DFT results

[r2SCAN+rVV10] LiMgPdSn in F-43m (remark: doubtful: it includes the strain energy of another functional's geometry): heat of formation = -0.61 eV/atom
[MACE-MPA-0 (machine-learned potential)] Co-Pt compound Co5Pt2 in C2/m, No. 12: heat of formation = -0.06 eV/atom
[HSE06] NiPS in Pca21, No. 29 (remark: doubtful: it includes the strain energy of another functional's geometry): heat of formation = -0.37 eV/atom
[r2SCAN] MgGaAlSe3Te in P1, No. 1: heat of formation = -0.94 eV/atom
[HSE06] Tl4Cr2F2ICl5 in C2/m, No. 12 (remark: doubtful: it includes the strain energy of another functional's geometry): heat of formation = -1.44 eV/atom
[HSE06] Ba4Si2Te5S3 in P1, No. 1 (remark: doubtful: it includes the strain energy of another functional's geometry): heat of formation = -1.45 eV/atom
[mBEEF] Hf3Zr3CoAl2 in P-62m: heat of formation = -0.32 eV/atom
[LDA] nickel silicide Ni3Si4 in R-3m, No. 166 (remark: doubtful: it includes the strain energy of another functional's geometry): heat of formation = -0.49 eV/atom
[SevenNet-l3i5 (machine-learned potential)] Mg2Pd5Ag4Au in Cm: heat of formation = -0.29 eV/atom
[r2SCAN+SOC] Sr-Mg-Al compound SrMgAl4 in P6/mmm, No. 191: heat of formation = -0.16 eV/atom
[PET-OMat-S (machine-learned potential)] Sr8TeSe3H8 in C2/m: heat of formation = -1.09 eV/atom
[SevenNet-l3i5 (machine-learned potential)] L21-TiNi2Al: heat of formation = -0.65 eV/atom